At the rVV10 level, a neutral Mo vacancy (next to 2 S and 4 Se) in NbMo3S3Se5 [Cm] (24-atom cell, from the pure elements) shows a formation enthalpy of 4.59 eV.
At the r2SCAN+D3(BJ) level, a N dopant on a S site (next to 2 Hf and 1 V) in Hf2ZrVS8 [P2/m, No. 10] (1-in-16 replacement) shows a DOS within ~0.4 eV of EF of 0.112 states/eV per atom, a spin polarization near the Fermi level of 63.10 %, a total magnetization of the cell of 1 μ_B and a largest atomic spin magnetic moment of 1.072 μ_B.
At the DFT-r2SCAN level, a neutral missing O atom in quadruple perovskite SrFe4Cu3O12 (simulation box of 40 atoms) (remark: doubtful) shows an avg. 1NN radial relaxation around the defect (+ outward, − inward) of 0.098 Å and a largest displacement magnitude among host-lattice atoms of 0.152 Å.
At the HSE12s level, A15 Mo3Ge shows a DOS within ~0.4 eV of EF of 0.403 states/eV per atom.
At the DFT-r2SCAN level, a Nb dopant on a Ti site (site 2 of 2) in Ba2LaTi3O9 [P2/m, No. 10] (1-in-6 replacement) shows a DOS within ~0.4 eV of EF of 0.256 states/eV per atom.
According to PET-OMat-S (machine-learned potential), Cr2GaN [R3m, No. 160] (remark: without LO-TO splitting) has an ω_max(Γ) of 544 cm^-1.
According to DFT-r2SCAN, Ca2MgO3(11-20) surface [P-3m1, No. 164] (6.5 Å thick layer) has a calculated energy gap of 2.87 eV.
At the DFT-r2SCAN level, ZrZn2Al5 [P-1, No. 2] shows a lattice constant a of 3.948 Å, a cell length b of 3.972 Å, a unit-cell parameter c of 8.874 Å, a density of 4.388 g cm⁻³, an average distance from each atom to its closest neighbor of 2.640 Å and an average bond length from Zr to its 12 closest atoms of 2.892 Å.